1. monoclinic MgCd2Hg2Se5 (C2): DFT (r2SCAN) hole mass (harmonic mean over directions) 0.196 m_e, energy relative to the I-4m2 order 2.216 meV/atom
2. tetragonal Mg2SnSiAs4 (I-4), -1% biaxial strain parallel to (100): DFT (LDA) hole mass (harmonic mean over directions) 0.256 m_e, energy relative to the unstrained cell 1.290 meV/atom, mean in-plane stress, positive in tension -0.785 GPa
3. CdBAsO5 (P3121): DFT (PBEsol) (remark: doubtful) hole mass (harmonic mean over directions) 1.514 m_e
4. tetragonal SiGeO4 (I-4), under +1.8% shear between [100] and [001]: hybrid DFT (HSE06) (remark: doubtful: two programs disagree under PBEsol) hole mass (harmonic mean over directions) 4.926 m_e
5. orthorhombic SiSe2 (Ibam), uniaxial strain ∥ [100]: +1.5%: N12 hole mass (harmonic mean over directions) 1.627 m_e
6. rhombohedral As2O3 (R3m), uniaxial strain ∥ [1-100]: -2%: r2SCAN+D3(BJ) hole mass (harmonic mean over directions) 1.138 m_e, energy relative to the unstrained cell 2.978 meV/atom, uniaxial stress, positive in tension -2.621 GPa
7. rhombohedral Mn2Cl2BrI (R3m), uniaxial strain ∥ [0001]: +1%: rev-vdW-DF2 hole mass (harmonic mean over directions) 0.662 m_e, largest spin moment on one atom 4.430 μB, energy relative to the unstrained cell 0.064 meV/atom, uniaxial stress, positive in tension 0.211 GPa
8. layered LiNbO2: DFT (PBEsol) hole mass (harmonic mean over directions) 0.637 m_e
9. rhombohedral ScZn3AlO6 (R3m), under an applied pressure of 1.5 GPa: DFT (LDA) hole mass (harmonic mean over directions) 1.100 m_e
10. orthorhombic Tl2GeClBr3 (Immm): GAM hole mass (harmonic mean over directions) 0.235 m_e, median energy of the optical transitions 4.529 eV
11. trigonal HfTi3Si2C6 (P3m1), uniaxial strain ∥ [11-20]: +0.8%: DFT (PBEsol) (remark: doubtful) hole mass (harmonic mean over directions) 2.028 m_e
12. hexagonal KBaAs (P-62m), fixed KBaSb cell: DFT (r2SCAN) hole mass (harmonic mean over directions) 0.412 m_e, elastic constant C11 8.64 GPa, elastic constant C12 27.83 GPa, elastic constant C13 2.97 GPa, elastic constant C33 32.90 GPa
13. Sr3Ge2O7 (I4/mmm), +3% uniaxial strain along [110]: DFT (r2SCAN) hole mass (harmonic mean over directions) 1.467 m_e, energy relative to the unstrained cell 8.239 meV/atom, uniaxial stress, positive in tension 7.313 GPa
14. triclinic BeCu2SiTeSe3 (P1): BEEF-vdW hole mass (harmonic mean over directions) 0.291 m_e
15. Mg2ZrSiO6 (R3): DFT (r2SCAN) (remark: doubtful) hole mass (harmonic mean over directions) 3.230 m_e
16. Zn2LuSbO6 (C2/m): DFT (PBEsol) (remark: doubtful) hole mass (harmonic mean over directions) 1.143 m_e